Measurements on the (110) surface of InSb (F-43m) find an ionisation energy of 4.77 eV (single crystal, (110) face, photoelectric threshold). At the revPBE level, a (110) slab of zinc blende indium monoantimonide (11.7 Å thick layer) shows an ionization potential (IP) of 4.45 eV. According to PBE0@PBE, an isolated sheet of monoclinic Hf1 Se4 Zr1 in C2/m (number of layers: 1) has an ionization potential (IP) of 6.28 eV.